| crystal | space group | case | method | remark | result |
|---|---|---|---|---|---|
| gallium arsenide (GaAs) | F$\bar{4}$3m | Ga-site Si at the As core of the vacancy-type Frank partial dislocation, partial with b = 1/3⟨111⟩ bounding a (111) stacking fault, ξ ∥ ⟨110⟩, lowest-energy core of those found, 1 defect per 16.0 Å of line length | HSE06 on r²SCAN geometries | not checked against measurements; includes the potential of a charged line, which depends on the cell | core-site defect level (+1/-1) above bulk E$_v$ 0.92 eV |
| silicon carbide (SiC) | P6$_3$mc | substitutional Mg on the Si site at the Si-core 90° Shockley partial in the basal plane, 4H polytype, Burgers vector 1/3⟨1-100⟩, line along ⟨11-20⟩, glide plane (0001), core structure: glide set, with the double-period reconstruction, one defect per 12.3 Å of line | r²SCAN | not checked against measurements | core-site defect level (+1/0) above bulk E$_v$ 0.64 eV; core-site defect level (0/-2) above bulk E$_v$ 1.45 eV; Fermi level above the bulk VBM at which the defect in the bulk changes between charge states +1 and 0 0.06 eV; Fermi level above the bulk VBM at which the defect in the bulk changes between charge states 0 and -1 0.43 eV; Fermi level above the bulk VBM at which the defect in the bulk changes between charge states -1 and -2 0.89 eV |
| aluminum antimonide (AlSb) | F$\bar{4}$3m | Sb vacancy at the Sb-core 30° Shockley partial, Burgers vector 1/6⟨112⟩, line along ⟨110⟩, glide plane (111), core structure: glide set, with its core atoms paired along the line, one defect per 17.5 Å of line | HSE06 on r²SCAN geometries | not checked against measurements; includes the potential of a charged line, which depends on the cell | core-site defect level (+1/-1) above bulk E$_v$ 0.39 eV |